Simulation summary

Q: What does DFT-r2SCAN give for Ti on Ga's site in beta-Ga2O3 in C2/m (charge +1, on the Ga site with 6 O at 1.94 to 2.08 Å) (remark: such values missed their lab check)?
A: The O 1s binding energy shift from the defect-free crystal in the initial-state approximation, for one atom 1.9 Å from the defect centre (lower value of 2 site types at this distance) is 0.83 eV, the mean O 1s BE shift vs. defect-free bulk in the initial-state approximation (2 atoms 1.9 Å from the defect centre, higher-valued of 2 groups at this distance) is 0.98 eV, the O 1s XPS binding energy shift from the pristine host (initial-state approximation, one atom 2.0 Å away from the defect center) is 0.46 eV, the average change in oxygen 1s binding energy from its perfect-crystal value for 2 atoms 2.1 Å from the defect center (initial-state approximation) is 0.45 eV and the O 1s XPS binding energy shift from the pristine host (initial-state approximation, one atom 3.3 Å away from the defect center) is 0.41 eV.

Task: estimate the DFT-r2SCAN result for an O atom (bonded to 2 Ga and 2 Zn; to 2 Ga and 1 Zn without the defect; 3.56 Å from the defect) at an O vacancy holding two H (charge +2; as one H on metal and a hydroxyl; the missing O was bonded to 1 In, 2 Ga and 1 Zn; nearest metals Ga at 1.7 Å, Ga at 2.2 Å, In at 2.4 Å, Zn at 2.5 Å and Zn at 3.6 Å) in amorphous In-Ga-Zn oxide (In:Ga:Zn = 1:2:1) (remark: not checked against measurements; a learned potential made the glass; without the cell's charged background, about 0.2 eV higher per unit of positive charge; with the core hole its sign may differ).
Answer: ΔEB(O 1s, initial state) with respect to the pristine-film O average 0.15 eV and initial-state ΔBE(O 1s) vs. the same atom without the defect 0.04 eV

Task: estimate the DFT-r2SCAN result for an O atom (bonded to 3 In and 1 Ga at 1.97 to 2.31 Å) in InGaZnO₄ (amorphous, low density, 4.75 g/cm³) (defect-free, quenched sample 7) (remark: such values missed their lab check; a learned potential made the glass).
Answer: NQCC C_Q for ¹⁷O 2.15 MHz and ηQ 0.84

Q: What does DD-PBE0 on r²SCAN geometries give for an extra Cu atom in organosilicate glass (SiCOH) with CH2 as a quarter of its bridges (charge +1, Fermi level at mid-gap, mean over cells' lowest sites) (remark: not checked against measurements; the glass is a bond-switching model)?
A: The insertion energy relative to an isolated Cu atom is -1.30 eV.

Task: estimate the DD-r²SCAN result for a Ge-for-Si substitution neighboring a N-site vacancy (GeSi–VN) in β-trisilicon tetranitride in P6₃/m, No. 176 (on the N site with 3 Si neighbours at a mean 1.74 Å, net spin 1 μB at charge -2 and 0 μB at charge -3, in a metastable form at charge -2) (remark: it has rearranged away from the named sites; such values missed their lab check).
Answer: vertical transition energy for radiative electron capture, initial charge state -2 1.11 eV, vertical optical ionization energy, electron to the conduction band, initial charge state -3 3.35 eV, vertical luminescence energy for valence-band hole capture, initial defect charge -3 3.60 eV and vertical photoionisation energy for hole release from charge state -2 5.84 eV

Task: estimate the RPBE result for the Mn–vacancy pair (MnNb–VNb) in columbium (in the lowest form on its migration path).
Answer: local magnetic moment on the solute atom 0.0 μ_B and total magnetization change on defect formation 0.0 μ_B

Task: estimate the DFT-r2SCAN result for O diffusion along the Σ13 (431)[-111] symmetric tilt grain boundary in bcc Mo (remark: this method missed its lab check).
Answer: segregation energy relative to the most stable site in bulk Mo (negative = favourable) -2.30 eV

Q: What does rev-vdW-DF2 give for Mo(CO)6 adsorbed on bare Ni(111) (coverage 1.20 per nm², intact) (remark: at best metastable, as a reacted form is lower in r2SCAN+rVV10)?
A: The closest bonding distance of adsorbate C to surface Ni is 1.82 Å.

Q: What does r²SCAN-D4//ωB97X-D3(BJ) give for gaseous V(OMe)2⁺ (triplet, cation of: dimethoxovanadium) (remark: the singlet is spin-contaminated, so the true gap is probably about twice this)?
A: The S–T gap E_singlet − E_triplet (without ZPVE) is 0.15 eV.

Q: What does LDA on r²SCAN+rVV10 geometries give for a vacancy of O at the head-to-tail 90° domain wall on (011) in polar orthorhombic (Pca21) HfO2 (a twin that exchanges b and c, by the operation (a,c,b), charge 0, defect at (0.25, 0.75, 0.75) of the non-polar parent's cell, 3-fold O site, one defect per 74 Å² of wall, wall moving with oxygen staying in its cation tetrahedron) (remark: not checked against measurements; the wall slides freely from some places)?
A: The overall energy barrier for the domain wall to pass the defect, easier direction is 0.350 eV and the overall migration barrier of the domain wall past the defect in the harder direction is 0.352 eV.

Q: What does ωB97M-V/C-PCM//B3LYP-D4 give for the aqueous cleavage of the Si-C bond of Si(OH)3-CH2OH (a cluster model of a low-k film, as made or after a plasma) by water (3 further explicit waters, in pure water, associative path) (remark: this method missed its lab check; in ωB97M-V/SMD it lies below a neighboring minimum, so is no barrier from that side)?
A: The Gibbs energy change at 25 °C on going from the separated reactants to transition state 1 (Si-O formation accompanied by 2 H transfers) is 88.0 kJ mol⁻¹.

Q: What does CCSD(T)//ωB97X-D3(BJ) give for the gas-phase dissociation SiOClBr → SiClBr + O (remark: not checked against measurements)?
A: The 0 K bond dissociation energy is 5.46 eV.

Q: What does r²SCAN+rVV10 give for polar orthorhombic Hf₀.₅Zr₀.₅O₂ (space group 29) with cation-site La at 6.25% and compensating O vacancies on 1.56% of the O sublattice ((001) film at +1% biaxial strain, one quasi-random Hf15Zr15La2O63 cell, single domain, axis 1 the long one and 3 along the polarization as counted from fluorite) (remark: not checked against measurements)?
A: The clamped-film piezoelectric coefficient d33,f along the film normal is -5.33 pm/V.

Q: What does transition-state theory on rev-vdW-DF2//r²SCAN+rVV10 give for the reaction O-H* + WCl5 → O-WCl4* + HCl at a full inhibitor layer of acetic acid (bound by AcOH + OH* → C2H3O2* + H2O; 5.4 per nm²) on a-Al₂O₃ with an OH site density of 7.2 sites/nm² (1.11 nm² cell, gas at 10 Pa) (remark: not checked against measurements; a surface atom is drawn up, over an unknown barrier; an unconfirmed saddle; one patch of a glass that a learned potential made; other bonds change too; the reference layer relaxed to a lower form; the slab has a lower form; with estimated vibrations)?
A: The Arrhenius parameter Ea for the rate constant from the adsorbed state at 400 °C is 2.77 eV, the base-10 logarithm of the unimolecular rate constant from the adsorbed state in s⁻¹ at 400 °C is -6.9 and the log10 of the reactive sticking probability at 400 °C is -18.0.

Task: estimate the r²SCAN on HSE06 geometries result for a Ga-site vacancy (VGa) in gallium monophosphide (charge -1, spin 1, about C3v symmetry, nucleus: P with 3 Ga at 2.34 to 2.36 Å, with the most spin, mean of 3 alike) (remark: the isotropic part lacks core polarization).
Answer: A_iso(³¹P) 254 MHz and axial hyperfine parameter b of phosphorus-31 (with A∥ = a + 2b) 69.5 MHz

Task: estimate the HSE06 + Boltzmann transport with a constant mean free path result for MnP-type palladium monogermanide (r2SCAN structure, axes b < a < c) (remark: the same calculation in r2SCAN missed its lab check; a component's sign depends on the scattering that is assumed).
Answer: low-field Hall coefficient R0 for H ∥ a at T = 295 K -0.552 ×10⁻¹⁰ m³/C, ordinary low-field Hall coefficient RH for B ∥ b at 295 K (negative for electrons) -3.14 ×10⁻¹⁰ m³/C, low-field ordinary Hall coeff. (295 K, B ∥ c, n-type negative) -0.117 ×10⁻¹⁰ m³/C and ordinary RH at 295 K (low-field limit, directional average, negative if electron-like) -1.27 ×10⁻¹⁰ m³/C

Task: estimate the r²SCAN with semicore states result for an O atom (bonded to 3 In at 2.06 to 2.14 Å) in amorphous InGaO_x (In/Ga = 1/1) (defect-free, quenched sample 4) (remark: such values missed their lab check; a learned potential made the glass).
Answer: NQCC C_Q for ¹⁷O 4.05 MHz

Task: estimate the r²SCAN+rVV10 result for Ti-doped rocksalt Al₀.₇₅Sc₀.₂₅N with Ti on 18.8% of cation sites and charge-compensating cation vacancies on 6.25% (stress-free, one quasi-random Al24Sc12Ti9N48 cell) (remark: not checked against measurements).
Answer: lattice constant a 4.214 Å

Q: What does DFT-PBEsol give for polar orthorhombic (Pca21) ZrO2 with Se on 6.25% of the anion sites (stress-free, Zr32O60Se4 cell, single domain, axis 1 the long one and 3 along the polarization as counted from fluorite) (remark: not checked against measurements)?
A: The piezoelectric strain constant d33 is -7.0 pm/V, the piezoelectric strain constant d31 is -1.3 pm/V, the piezoelectric strain constant d32 is -1.0 pm/V, the piezoelectric strain constant d15 is -1.8 pm/V, the piezoelectric strain constant d24 is 6.8 pm/V and the clamped-film piezoelectric coefficient d33,f along c is -7.87 pm/V.

Q: What does RPBE give for Sn_3 cluster on the clean Ti-terminated TiN(111) surface (unreacted with the surface) (remark: the same calculation in r2SCAN+rVV10 missed its lab check; a much lower form may have been missed; the program warned about an electronic state; the slab's magnetism may be an artefact)?
A: The energy of the heaped or upright form less the flat-lying form is 4.65 eV.

Task: estimate the PBEsol + defect scattering theory result for an Al-for-Ni substitution (AlNi) in dinickel silicide in Pnma, No. 62 (the 4c Ni site whose nearest neighbor is Si at 2.29 Å) (remark: not checked against measurements).
Answer: Δρ0,avg/c in the dilute limit 14.9 μΩ cm per at.%

Q: What does TASK give for LaPd2Si2 in I4/mmm (remark: not checked against measurements)?
A: The total Fermi surface area, summed over both spins is 25.0 Å⁻², the average Fermi velocity is 7.44 ×10⁵ m/s and the electronic density of states at the Fermi energy, N(EF) is 0.402 states/(eV atom).

Task: estimate the DFT-HSE06 result for a N-for-O substitution neighboring an In-site vacancy (NO–VIn) in cubic diindium trioxide (in its lowest form at each charge) (remark: not checked against measurements).
Answer: algebraically smallest eigenvalue of Pij, the elastic dipole tensor, in the +2 charge state with EF at the valence-band edge (positive if the crystal expands) 2.6 eV, middle eigenvalue of the elastic dipole tensor, charge state +2, EF at the valence band maximum (positive for lattice expansion) 5.3 eV and highest elastic dipole principal value for the defect with charge +2, Fermi level at the top of the valence band (expansion positive) 6.5 eV

Q: What does DFT-r2SCAN give for a Ga atom (bonded to 4 O; 2.93 Å from the defect) at an O vacancy (charge 0; the missing O was bonded to 1 In, 1 Ga and 1 Zn; nearest metals In at 1.1 Å, Zn at 1.8 Å, Ga at 2.9 Å, Zn at 3.1 Å and Zn at 3.3 Å) in amorphous In-Ga-Zn oxide (In:Ga:Zn = 1:1:4) (remark: not checked against measurements; a learned potential made the glass; with the core hole its sign may differ)?
A: The ΔEB(Ga 1s, initial state) with respect to the pristine-film Ga average is 0.22 eV and the initial-state ΔBE(Ga 1s) vs. the same atom without the defect is 0.30 eV.

Q: What does rev-vdW-DF2 give for a parallel bilayer of CdI2-type PbCl2 on InSe in AbbA CaB stacking (sites lettered from the bottom, anions in capitals, strained to a common lattice) (remark: not checked against measurements; sensitive to the choice of valence shells)?
A: The E − E(AbbA BcA) is -8.09 meV per unit cell and the vertical separation between the closest atomic planes of neighboring layers is 2.898 Å.

Task: estimate the DFT (LDA) result for the anatase polymorph of TiO₂ with substitution of 1 Ti by Nd and 1 O by F in every 8 formula units (lowest arrangement found, stress-free, space group Cm, the ideal anatase cell's axes a ≤ b) (remark: not checked against measurements).
Answer: a 3.739 Å, b 3.755 Å, c-axis lattice constant 10.176 Å, unit-cell volume per formula unit (V/Z) 35.71 Å³ and largest absolute difference between a cell angle and 90° 1.4 °

Q: What does DFT-HSE06 give for Y₆Pt₁₃Ga₄ in Im3̄m, No. 229 (r2SCAN structure)?
A: The product of bulk resistivity and electron mean free path, ρ₀λ, for constant mean free path is 31.5 ×10⁻¹⁶ Ω m².

Task: estimate the PBEsol on rescaled r²SCAN geometries result for a N interstitial defect (Nᵢ) in platinum in Fm3̄m, No. 225 (under 1 bar of N2, if no compound forms) (remark: the same calculation in r2SCAN missed its lab check on heats of solution; run without spin, though r2SCAN would give the crystal moments).
Answer: base-10 logarithm of the solid solubility of nitrogen at 100 °C in atoms per matrix atom -31.7, base-10 logarithm of the solid solubility of nitrogen at 400 °C in atoms per matrix atom -19.5 and base-10 logarithm of the solid solubility of nitrogen at 800 °C in atoms per matrix atom -13.9

Task: estimate the transition-state theory on rev-vdW-DF2//r²SCAN+rVV10 result for the reaction RuO4 → RuO3* + O* at a full inhibitor layer of benzenethiol (bound by PhSH → C6H5S* + ½ H2; 5.4 per nm²), less one molecule per cell, on pristine Cu(111) (1.48 nm² cell, gas at 10 Pa) (remark: not checked against measurements; from a constrained structure, not a true saddle; the adsorbed precursor is ionized, so this holds only at about one per cell; the inhibitors move aside, over an unknown barrier; the top may be a constrained point on the way into the layer; with estimated vibrations).
Answer: log₁₀ of the net reaction rate per surface site (s⁻¹) at 150 °C, side reactions ignored -5.1, log₁₀ of the net reaction rate per surface site (s⁻¹) at 250 °C, side reactions ignored -4.1 and log₁₀ of the net reaction rate per surface site (s⁻¹) at 350 °C, side reactions ignored -3.3

Task: estimate the r²SCAN on r²SCAN+rVV10 geometries result for an isolated slab with 5 metal-atom layers built from bulk non-polar Pbcn ZrO₂ in the (001) orientation (indexed on a 5.0 × 5.6 × 5.2 Å cell, bare) (remark: not checked against measurements; the Pbcn crystal isn't quite a minimum).
Answer: specific surface energy (mean of both faces) 1.71 J/m2, total energy relative to the bulk m-phase (P21/c) 726.9 meV per cation and absolute difference in E_vac between the top and bottom surfaces 1.16 eV

Task: estimate the transition-state theory on r²SCAN+rVV10 result for the reaction Mo(NtBu)2(NMe2)2 → Mo(NtBu)2(NMe2)* + NMe2* (Mo(NtBu)2(NMe2)2 = bis(tert-butylimido)bis(dimethylamido)molybdenum) on pristine W(110) (1.48 nm² cell, gas at 10 Pa) (remark: this method missed its lab check on sticking probabilities; a higher saddle may lie on the way; the saddle may be that of another motion).
Answer: log₁₀ of the net reaction rate per surface site (s⁻¹) at 150 °C, side reactions ignored 4.2, log₁₀ of the net reaction rate per surface site (s⁻¹) at 250 °C, side reactions ignored 4.1, log₁₀ of the net reaction rate per surface site (s⁻¹) at 350 °C, side reactions ignored 4.0 and log₁₀ of the net reaction rate per surface site (s⁻¹) at 450 °C, side reactions ignored 4.0

Task: estimate the r²SCAN-D4/SMD//B3LYP-D4 result for the aqueous cleavage of the Si-N bond of Si(NHSiH3)3-NH2 (a cluster model of silicon nitride) by two HF (3 further explicit waters, etchant at 1 mol/L, its parts already together, associative path) (remark: this method missed its lab check).
Answer: ΔG of the reactant complex vs. separated reactants (25 °C) -14.3 kJ mol⁻¹, relative Gibbs energy of TS1 (Si-F formation, 25 °C, separated reactants taken as zero) 8.9 kJ mol⁻¹, Gibbs free energy of the intermediate (adduct) relative to the separated reactants at 25 °C -46.1 kJ mol⁻¹, Gibbs energy of the Si–N cleavage transition state (TS2) at 25 °C measured from the reactants at infinite separation -21.8 kJ mol⁻¹ and Gibbs free energy of the product complex relative to the separated reactants at 25 °C -97.8 kJ mol⁻¹